{"formula": "single tungsten adatom on the (0001) surface of ruthenium with quarter-monolayer chlorine coverage", "xc": "transition-state theory on PBEsol", "remark": "not checked against measurements; the adatom is metastable, as it's lower once it enters or rearranges the surface; it has partly or wholly broken a bond of the surface; the added element's arrangement is assumed; the prefactor is assumed, and may be tenfold off", "hop frequency per pathway in the easiest direction at 25 °C [s⁻¹]": 2.1e-05, "hop frequency per pathway in the easiest direction at 100 °C [s⁻¹]": 0.084, "hop frequency per pathway in the easiest direction at 250 °C [s⁻¹]": 1200, "hop frequency per pathway in the easiest direction at 400 °C [s⁻¹]": 250000}
{"formula": "clean m-HfO2(-111)", "case": "one impact of a neutral 25 eV Cl atom, incident along the normal, aimed at a point 0.1 Å from the highest Hf atom, on a line that passes 1.69 Å from O at the top and 0.10 Å from Hf 0.9 Å below the top, slab at 0 K, depths below the host's highest atom, negative above it", "xc": "r2SCAN molecular dynamics", "remark": "one trajectory, not a mean", "shortest projectile–atom distance in the 0.8 fs snapshot [angstrom]": 3.90, "shortest projectile–atom distance in the 6.2 fs snapshot [angstrom]": 3.34, "shortest projectile–atom distance in the 11.5 fs snapshot [angstrom]": 2.81, "shortest projectile–atom distance in the 16.8 fs snapshot [angstrom]": 2.33, "shortest projectile–atom distance in the 22.3 fs snapshot [angstrom]": 1.89, "shortest projectile–atom distance in the 28.5 fs snapshot [angstrom]": 1.51}